Crystal & Space group & Case & Method & Remark & Result \\
\hline
Ba$_{4}$N$_{2}$F & R$\bar{3}$m & arsenic-on-nitrogen substitution (AsN), sublattice concentration 1/8 & vdW-DF3-opt2 & - & density of states within about 0.4 eV of the Fermi level 0.302 states/eV per atom \\
Sc$_{4}$BiSe$_{2}$ & P2$_{1}$/m & - & v2-sregTM & - & density of states within about 0.4 eV of the Fermi level 0.657 states/eV per atom \\
Pt$_{3}$Ag$_{5}$ & Cmmm & - & r2SCAN & - & density of states within about 0.4 eV of the Fermi level 0.450 states/eV per atom; shear modulus (Hill average) 38.75 GPa; Young's modulus (Hill average) 107.1 GPa; Poisson's ratio (Hill average) 0.382; longitudinal speed of sound in a polycrystal 3.775 km/s; transverse speed of sound in a polycrystal 1.650 km/s \\
ZrReSe$_{4}$ & P$\bar{1}$ & neutral zirconium on the rhenium site (ZrRe), calculated in a cell of 36 atoms & r2SCAN+D3(BJ) & - & density of states within about 0.4 eV of the Fermi level 0.365 states/eV per atom \\
Nb$_{2}$CN & Cmc2$_{1}$ & - & HSE12 & - & density of states within about 0.4 eV of the Fermi level 0.389 states/eV per atom \\
Ba$_{2}$UCoO$_{6}$ & Fm$\bar{3}$m & tungsten-on-uranium substitution (WU), sublattice concentration 1/4 & HSEsol & doubtful & density of states within about 0.4 eV of the Fermi level 0.106 states/eV per atom; spin polarisation near the Fermi level -100 % \\
ZrNb$_{2}$N$_{3}$ & R32 & neutral carbon interstitial defect (C$_{\mathrm{i}}$), calculated in a cell of 48 atoms & r2SCAN+SOC & - & density of states within about 0.4 eV of the Fermi level 0.318 states/eV per atom \\
Sc3PdGa2 & P4/mmm & - & r2SCAN+D3(BJ) & - & density of states within about 0.4 eV of the Fermi level 0.500 states/eV per atom \\